Calculated properties

compound	system	functional	shortest Fe–O(carboxyl) bond length [Å]	largest distance from Fe to a coordinated carboxyl O atom [Å]	minimum Fe–O(H2O) bond distance [Å]	longest Fe–OH2 bond length [Å]
aqueous [Fe(C8H4O4)(H2O)4]⁺	octahedral, sextet, ligand bound by 2 carboxyl O; ligand, in any protonation state: phthalate	B3LYP-D4/C-PCM with no outer waters	1.904	1.912	2.090	2.118